Crystal  Space group  Case  Theory  Remark  Result
SiCl₃ adsorbate on delta-Ni₂Si(100) indexed with b < a < c, Ni termination, precovered with PF₃ at 2.9 nm⁻²  -  1.05 nm² cell  r²SCAN+rVV10//rev-vdW-DF2  the same calculation in rev-vdW-DF2 missed its lab check on clean surfaces  E_form (ref. HCl(g), SiH₄(g), H₂(g)) -4.21 eV; change in E_ads with respect to the pristine surface (positive = less strongly bound) 0.02 eV
elementary step SiH₂I₂* → SiH₂I* + I* on Si-terminated MoSi₂(112) (tetragonal phase) at an initial I* coverage of 5.6 nm⁻²  -  1.24 nm² cell  rev-vdW-DF2  this method missed its lab check on clean surfaces' barriers; the barrier may be far too high, as the path may not begin at the reactant's lowest pose; the surface itself rearranges; the layer rearranges into a higher form than its reference, and a lower one may exist; the search may have missed a lower arrangement of the layer; it binds differently on the clean surface  coverage-induced shift of the transition-state energy from its clean-surface value, both relative to the gas phase 1.22 eV
amorphous In-Ga oxide (In:Ga = 1:2)  -  In atom (bonded to 5 O at 2.09 to 2.29 Å), defect-free, quenched sample 4  HSE06 on r²SCAN geometries  such values missed their lab check, which had only other elements; a learned potential made the glass  QCC C_Q for In-115 -267 MHz
amorphous indium-zinc oxide (1:2 In:Zn)  -  In atom (neighbours O at 2.05, 2.11, 2.13, 2.22 and 2.24 Å; nearest metal Zn at 3.06 Å; 4.64 Å from the defect) at an O vacancy with one H 2.7 Å away (charge 0; as H on metal; the missing O was bonded to 1 In and 3 Zn; the metals nearest to the vacant site are Zn at 1.8 Å, Zn at 1.9 Å, Zn at 1.9 Å, In at 2.6 Å and In at 2.9 Å)  HSE06 on r²SCAN geometries  a learned potential made the glass; it may ionize in a larger cell; this form is never the stable one in HSE06  integrated s spin density within the atom's PAW sphere 0.004 electrons; atomic p spin population (PAW sphere) 0.000 electrons; d-projected spin population within the atomic PAW sphere 0.000 electrons
the gas-phase abstraction SiH(N(CH3)2)3 + O → SiH(N(CH2)(CH3))(N(CH3)2)2 + OH  -  -  ωB97X-D3(BJ)  -  r(O–H) for the bond formed in the second product 0.98 Å; MBO of the newly formed O–H bond in product 2 0.99; q_Hirshfeld(O) in product 2 -0.17 e
bare Pd(111)  -  surface Pd atom (bonded to 9 Pd, and to C and Mo of the adsorbate; 0.1 Å above the adsorbate-free surface's top heavy atom) beside intact adsorbed Mo(CO)6, coverage 0.95 per nm²  PBEsol ΔSCF on r²SCAN+rVV10 geometries  its lab check passed, but had no case like this; at best metastable, as a reacted form is lower  Pd 3d5/2 binding energy (referenced to the Fermi level, calibrated to one measured line) 335.68 eV; Pd 3d5/2 binding energy shift relative to the substrate peak 0.60 eV
amorphous indium-zinc oxide (5:1 In:Zn)  -  O atom (bonded to 3 In and 1 Zn; 3.29 Å from the defect) at an O vacancy (charge +2; the missing O was bonded to 4 In; nearest metals In at 2.3 Å, In at 2.7 Å, In at 2.7 Å, In at 2.8 Å and In at 3.4 Å)  HSE06 on r²SCAN geometries  such values missed their lab check; a learned potential made the glass  NQCC C_Q for ¹⁷O 3.75 MHz
clean Ru(0001) surface  -  band of the antisymmetric Si-C stretch of CH3 bonded to Ru and Si (one mode per cell) at the reacting site after the step SiHMe3 → SiMe3* + H*, 1.0 nm² cell  rev-vdW-DF2  such values missed their lab check in r2SCAN+rVV10; the product may have lower forms  band position (harmonic approximation) 601 cm-1
gas-phase ion-pair formation e⁻ + MgCp2(OH2) → MgCp2⁻ + H2O⁺ + e⁻  -  -  r²SCAN-D4//ωB97X-D3(BJ)  not checked against measurements  0 K thermochemical limit for the reaction 12.87 eV
H_i in a-In-Ga-Sn-O (In:Ga:Sn = 4:1:1)  -  mean over samples  HSE06 hybrid DFT  a learned potential made the glass; not checked against measurements; the RPA puts such levels lower in energy  (+1/-1) transition level below the conduction band minimum (most stable site for each charge state, hydride only for charge -1) -1.33 eV
bare θ-TaN(0001), ending in Ta  -  ordered monolayer of the carboxylic acid C9H18O2 (R-COOH → RCOO* + ½ H2, R = octyl), 3.84 molecules per nm², 2 per cell  BEEF-vdW on rev-vdW-DF2 geometries  this kind of calculation missed its lab check; such changes were mostly too negative; a carboxylate has bent over, and binds through its carbon too  ΔΦ -2.26 eV
monoclinic HfO2  P21/c  In on Hf's site next to Nb on Hf's site, charge +1, spin 1/2, about C1 symmetry, nucleus: Nb with 7 O at 1.88 to 2.26 Å, part of the defect, 3.75 Å from the atom with the most spin  DD-PBE0 on HSE06 geometries  transition-metal guests' couplings missed their lab check  ⁹³Nb isotropic hyperfine coupling constant -0.62 MHz; dipolar ⁹³Nb hyperfine coupling T (A∥ = A_iso + 2T) 0.19 MHz
reaction 1/2 [ScI3]2(g) + 5/2 SiH3CH3(g) → ScSi(s) + 3/2 SiI2(g) + 5/2 H2(g) + 5/2 CH4(g)  -  -  CCSD(T) with measured sublimation enthalpies and rev-vdW-DF2's formation energy of the solid  -  298 K reaction enthalpy 2.80 eV
ordered GeSe₀.₂₅S₀.₇₅  No. 2  substitutional Si impurity at the Ge site (Si(Ge)), an ordered alloy, on the 2i site with 3 S neighbours at a mean 2.44 Å  r²SCAN+rVV10  -  net atomic charge of Si from Bader analysis, defect charge state +2 2.53 e; net atomic charge of Si from Bader analysis, defect charge state 0 1.33 e
amorphous gallium-zinc oxide (2:1 Ga:Zn)  -  O atom (bonded to 2 Ga and 1 Zn; 2.75 Å from the defect) at interstitial H (charge -1; as H on metal; nearest metals Ga at 1.7 Å, Zn at 1.8 Å, Ga at 2.2 Å, Zn at 3.0 Å and Ga at 3.1 Å)  r2SCAN meta-GGA  such values missed their lab check; a learned potential made the glass; usually not the lowest form at this charge  NQCC C_Q for ¹⁷O 3.57 MHz; electric-field-gradient (EFG) asymmetry η 0.35
clean β-Si₃N₄(0001) slab  -  band of the rock of CH3 bonded to N (the 2nd highest in wavenumber of 3 such; 2 modes per cell) at the reacting site after the step SiMe3(NMe2) → SiMe3* + NMe2*, 1.5 nm² cell  DFT (PBEsol)  such values missed their lab check in r2SCAN+rVV10; the product may have lower forms  intensity-weighted band center in the harmonic approximation 1096 cm-1